{"compound": "trigonal LaCuCdAs2", "space_group": "P3m1", "method": "PET-OMAD-S (machine-learned potential)", "E_f [eV/atom]": -0.66}
{"compound": "tetragonal Pt2AgCu3", "space_group": "P4/mmm", "method": "PET-OMat-S (machine-learned potential)", "E_f [eV/atom]": -0.08}
{"compound": "ScIn2Al2N5", "space_group": "R3m", "system": "R3m order with 30% unlike pairs", "method": "PET-OMat-S (machine-learned potential)", "E_f [eV/atom]": -0.79}
{"compound": "trigonal Cd2MnO3", "space_group": "P-3m1", "method": "r2SCAN", "E_f [eV/atom]": -1.47}
{"compound": "monoclinic LiBGeS4", "space_group": "C2", "method": "PBEsol", "E_f [eV/atom]": -0.51}
{"compound": "cubic VCu7", "space_group": "Fm-3m", "method": "MACE-MPA-0 (machine-learned potential)", "E_f [eV/atom]": 0.15}
{"compound": "trigonal Zr2Sn3S6Se4", "space_group": "P3m1", "method": "r2SCAN+D3(BJ)", "E_f [eV/atom]": -1.00}
{"compound": "tetragonal ordered ReAl0.5Ga0.5Si", "space_group": "I-4m2", "method": "LDA", "remark": "doubtful: it includes the strain energy of another functional's geometry", "E_f [eV/atom]": -0.43}
{"compound": "monoclinic ZrTi2SnSe8", "space_group": "P2", "method": "r2SCAN+D3(BJ)", "E_f [eV/atom]": -1.10}
{"compound": "Pt2Ni3In4", "space_group": "P3m1", "method": "PBEsol", "E_f [eV/atom]": -0.24}
{"compound": "tetragonal Pt2CoAl3", "space_group": "P4/mmm", "method": "r2SCAN-L", "E_f [eV/atom]": -0.78}
{"compound": "TaW6Nb", "space_group": "P4/mmm", "method": "PET-OMat-S (machine-learned potential)", "E_f [eV/atom]": -0.07}
{"compound": "orthorhombic Hf4TiW", "space_group": "Amm2", "method": "r2SCAN+rVV10", "remark": "doubtful: it includes the strain energy of another functional's geometry", "E_f [eV/atom]": 0.11}
{"compound": "cubic ordered Ga0.5Al0.5Ni", "space_group": "Fm-3m", "method": "HSE06", "remark": "doubtful: it includes the strain energy of another functional's geometry", "E_f [eV/atom]": -0.59}
{"compound": "monoclinic Sr2SnH8", "space_group": "C2/m", "method": "HSE06", "remark": "doubtful: it includes the strain energy of another functional's geometry", "E_f [eV/atom]": -0.13}
{"compound": "CaBi2SnO6", "space_group": "P-6m2", "method": "r2SCAN", "E_f [eV/atom]": -1.67}